{"compound": "CuIr", "space_group": "P4/mmm", "system": "1 + 1 superlattice", "method": "BLYP", "electronic density of states near the Fermi level (within about 0.4 eV) [states/eV per atom]": 1.382, "directionally averaged bare plasma frequency [eV]": 7.361, "ħω_p,ab [eV]": 7.987, "Drude plasma energy ħω_p along the c axis [eV]": 5.913, "mean ρ0 × λ over crystal directions [10⁻¹⁶ Ω m²]": 4.498, "ρ0λ within the basal plane [10⁻¹⁶ Ω m²]": 4.037}
{"compound": "PtAu", "space_group": "Cmmm", "system": "3 + 3 superlattice", "method": "SCAN", "electronic density of states near the Fermi level (within about 0.4 eV) [states/eV per atom]": 0.681}
{"compound": "AgNiMo2", "space_group": "Pmm2", "method": "DFT (PBEsol)", "electronic density of states near the Fermi level (within about 0.4 eV) [states/eV per atom]": 0.846}
{"compound": "SnGePAs", "space_group": "Cm", "method": "DFT (PBEsol)", "electronic density of states near the Fermi level (within about 0.4 eV) [states/eV per atom]": 0.271}
{"compound": "NbTaCS", "space_group": "Imm2", "method": "DFT (r2SCAN)", "remark": "doubtful: the average over energy may be far from the value at the Fermi level itself, and can even change the other way", "electronic density of states near the Fermi level (within about 0.4 eV) [states/eV per atom]": 0.150}
{"compound": "PdFeCoNi", "space_group": "Pmmm", "method": "DFT (r2SCAN)", "electronic density of states near the Fermi level (within about 0.4 eV) [states/eV per atom]": 0.562, "spin polarisation near the Fermi level [%]": -54.57, "max. atomic spin moment ms [μB]": 3.341}
{"compound": "PdNiCo2Fe2", "space_group": "P3m1", "system": "superlattice period 1 + 1", "method": "DFT (PBEsol)", "electronic density of states near the Fermi level (within about 0.4 eV) [states/eV per atom]": 1.224, "spin polarisation near the Fermi level [%]": -55.26, "max. atomic spin moment ms [μB]": 2.616}
{"compound": "half-Heusler SnCuMg", "method": "DFT (PBEsol)", "electronic density of states near the Fermi level (within about 0.4 eV) [states/eV per atom]": 0.337}
{"compound": "ordered Hf0.5Zr0.5N", "space_group": "P-6m2", "method": "DFT (PBEsol)", "electronic density of states near the Fermi level (within about 0.4 eV) [states/eV per atom]": 0.247}
{"compound": "NiFeHf", "space_group": "Imma", "system": "superlattice period 1 + 1", "method": "DFT (PBE)", "electronic density of states near the Fermi level (within about 0.4 eV) [states/eV per atom]": 1.068, "spin polarisation near the Fermi level [%]": -35.91, "max. atomic spin moment ms [μB]": 1.649}
{"compound": "Ag2LiGe", "space_group": "Fm-3m", "method": "LAK", "electronic density of states near the Fermi level (within about 0.4 eV) [states/eV per atom]": 0.230}
{"compound": "CoNiTa4", "space_group": "P4/nmm", "system": "2 + 2 superlattice", "method": "DFT (PBEsol)", "electronic density of states near the Fermi level (within about 0.4 eV) [states/eV per atom]": 1.239}
{"compound": "ordered Hf0.5Ti0.5Si", "space_group": "Pmc2_1", "system": "superlattice period 3 + 3", "method": "DFT (PBE)", "electronic density of states near the Fermi level (within about 0.4 eV) [states/eV per atom]": 0.359}
{"compound": "hexagonal MnNiGe", "space_group": "P63/mmc", "method": "DFT (r2SCAN)", "electronic density of states near the Fermi level (within about 0.4 eV) [states/eV per atom]": 0.539, "spin polarisation near the Fermi level [%]": -37.78, "max. atomic spin moment ms [μB]": 3.604}
{"compound": "ZrTiN2", "space_group": "P-6m2", "system": "1 + 1 superlattice", "method": "DFT (PBE)", "electronic density of states near the Fermi level (within about 0.4 eV) [states/eV per atom]": 0.313}
{"compound": "ordered Ta0.5Nb0.5C", "space_group": "P-3m1", "method": "PBE+SOC", "electronic density of states near the Fermi level (within about 0.4 eV) [states/eV per atom]": 0.413}
{"compound": "VHfO4", "space_group": "I-4m2", "method": "PBE+U", "remark": "doubtful", "electronic density of states near the Fermi level (within about 0.4 eV) [states/eV per atom]": 0.399, "spin polarisation near the Fermi level [%]": 100}
{"compound": "ordered Hf0.5Zr0.5STe0.5Se0.5", "space_group": "P3m1", "system": "superlattice period 2 + 2", "method": "PBE+D3(BJ)", "electronic density of states near the Fermi level (within about 0.4 eV) [states/eV per atom]": 0.178}
{"compound": "MoCr", "space_group": "Cmmm", "system": "superlattice period 1 + 1", "method": "DFT (LDA)", "electronic density of states near the Fermi level (within about 0.4 eV) [states/eV per atom]": 0.802, "directionally averaged bare plasma frequency [eV]": 7.774, "mean ρ0 × λ over crystal directions [10⁻¹⁶ Ω m²]": 5.584}
{"compound": "Sn2Co4VTi", "space_group": "P4/mmm", "system": "superlattice period 1 + 1", "method": "LDA (VWN)", "remark": "doubtful", "electronic density of states near the Fermi level (within about 0.4 eV) [states/eV per atom]": 0.899, "spin polarisation near the Fermi level [%]": 10.52}
{"compound": "NiPdCo", "space_group": "P3m1", "method": "WC", "electronic density of states near the Fermi level (within about 0.4 eV) [states/eV per atom]": 1.190, "spin polarisation near the Fermi level [%]": -64.65, "max. atomic spin moment ms [μB]": 1.841}
{"compound": "ordered GeSSe0.75Te0.25", "space_group": "P3m1", "method": "PBE+D3(BJ)", "electronic density of states near the Fermi level (within about 0.4 eV) [states/eV per atom]": 0.302}
{"compound": "VTaHf2Li4", "space_group": "Pmm2", "system": "superlattice period 2 + 2", "method": "DFT (PBE)", "electronic density of states near the Fermi level (within about 0.4 eV) [states/eV per atom]": 0.788}
{"compound": "Mo2WTaP4", "space_group": "Pmm2", "method": "DFT (PBE)", "electronic density of states near the Fermi level (within about 0.4 eV) [states/eV per atom]": 0.437}